Crystal  Symmetry  Case  experiment  Theory  Work function [eV]
NbTc  Pm-3m  (100) surface  -  PBE  3.36
α-ThC2(111) surface  -  -  ThC2 (C2/c): work function = 3.5 eV (Richardson constant about 550 A/cm2K2)  r²SCAN+rVV10  3.08
ThCr2Si2-type SrCo2Si2(103) surface  -  spin polarization neglected  -  r2SCAN  3.49
SrPd2P2(112) surface  I4/mmm, #139  -  -  PBE  3.65
TaIr  P4/mmm  (101) surface  -  PBE  4.41
CaYPt2(110) surface  Fm-3m, #225  -  -  r2SCAN  3.01
ThB6  Pm-3m  (111) surface  ThB6 (Pm-3m): work function = 2.92 eV (Richardson constant 0.3 A/cm2K2)  r2SCAN  3.47
tetra-auricupride (CuAu)  -  (110) slab  -  PBE  4.88
Li2Pd(11-20) surface  P6/mmm, #191  -  -  r2SCAN  3.39
fluorite-type LaH2  Fm-3m  (111) surface  -  r²SCAN+rVV10  2.57
Sc2OsIr(311) surface  Fm-3m, #225  -  -  r2SCAN  3.53
Ca3Mg4Ge4  Immm  (121) surface  -  r2SCAN  3.72
HfAs2(210) surface  Pnma, #62  -  -  r2SCAN  4.59
SrCuSb(0001) surface  P6_3/mmc, #194  -  -  r²SCAN+rVV10  1.90
Ba2Pd2Zn  C2/c  (100) surface  -  r2SCAN  2.10
SrCo2Ge2  I4/mmm  (001) surface, no spin  -  PBE  1.70